{"compound": "InGaAsP", "space_group": "P1", "method": "PET-OMat-S (machine-learned potential)", "volume [Å³/atom]": 25}
{"compound": "tantalum zirconium sulfide (TaZrS₄)", "space_group": "P2/m", "method": "r²SCAN+D3(BJ)", "volumetric mass density [g/cm3]": 5.323, "mean NN distance [angstrom]": 2.484, "cell parameter a [angstrom]": 5.873, "length of lattice vector b [angstrom]": 3.492, "lattice constant c [angstrom]": 6.091, "lattice angle β of the conventional cell [degrees]": 90.38}
{"compound": "intermetallic AuCd", "space_group": "P6₃/mmc", "method": "GGA-PBE", "mean NN distance [angstrom]": 2.822, "cell parameter a [angstrom]": 4.404, "lattice constant c [angstrom]": 5.506, "average Cd-site bond length (6 nearest neighbors) [angstrom]": 2.892}
{"compound": "rhombohedral antimony triiodide", "system": "+2% equibiaxial strain in (0001)", "experiment": "unstrained SbI3 (R-3): highest zone-centre phonon 177 cm⁻¹ (powder, Au mode, dispersed in Nujol, infrared absorption)", "method": "PBE+D3(BJ)", "remark": "without LO-TO splitting", "top zone-centre optical mode [cm^-1]": 160}
{"compound": "cadmium zinc iodide (Cd₂ZnI₆)", "space_group": "P3̄m1", "method": "LDA", "ΔEf [eV/atom]": -0.9}
{"compound": "TiMoN2", "space_group": "P-6m2", "method": "r²SCAN", "volume [Å³/atom]": 10}
{"compound": "V₂SbTe₂", "space_group": "P6₃/mmc", "system": "lattice parameters set to Ni₂SbTe₂ values", "method": "rev-vdW-DF2", "magnetic moment [μB per atom]": 0.2}
{"compound": "L10-ordered MnGa", "method": "optB88-vdW", "electronic DOS in a window of about ±0.2 eV centered on the Fermi energy [states/eV per atom]": 0.484, "average electron speed at the Fermi level [10⁵ m/s]": 5.064, "spin polarisation in the vicinity of the Fermi level [%]": -27.35, "largest on-site spin moment [Bohr magnetons]": 2.505}
{"compound": "cubic strontium zirconate", "space_group": "Pm3̄m", "method": "GW (G₀W₀@LDA)", "computed electronic band gap [eV]": 5.2}
{"compound": "Ga5AlP3As3", "space_group": "Cm", "method": "GFN1-xTB (tight binding)", "volume [Å³/atom]": 23}
{"compound": "intermetallic Ta₂WCo₉", "space_group": "R3m", "method": "EAM (force field)", "volume [Å³/atom]": 12}
{"compound": "lithium hexafluorostannate", "space_group": "P3̄1m", "system": "-0.5% [112̄0] uniaxial strain", "method": "HSE", "computed direct band gap [eV]": 7.387}
{"compound": "hafnium titanium iodide (HfTiI₈)", "space_group": "P2", "method": "LDA", "hole conductivity effective mass (directional harmonic mean) [m_0]": 0.538}
{"compound": "Mn2P2O7", "space_group": "C2/m", "system": "started as C2", "method": "r²SCAN", "remark": "not the ground state", "largest on-site spin moment [Bohr magnetons]": 4.566}
{"compound": "scandium lead tantalum oxide (ScPb₂TaO₆)", "space_group": "Amm2", "method": "r²SCAN", "volume [Å³/atom]": 14}
{"compound": "TaVC2", "space_group": "P3m1", "method": "PET-OMat-S (machine-learned potential)", "elastic stiffness coefficient c44 [GPa]": 72.35, "Poisson's ratio from the Hill-averaged bulk and shear moduli": 0.363, "longitudinal wave speed cL in a polycrystal [km/s]": 5.718, "isotropic aggregate VS [km/s]": 2.648, "θD from elastic constants [K]": 381.7}